DFT results

1. Ag2HgGeS4(001) (I-42m): DFT (r2SCAN) (remark: may be polar) surface energy 0.9 J/m²